DFT results

- Ag3TiF7 in R3m, neutral interstitial F, 33-site supercell: RS-DDH calculated widest gap near the Fermi level 2.162 eV, net spin moment of the cell 1 μB, largest spin moment on one atom 0.237 μB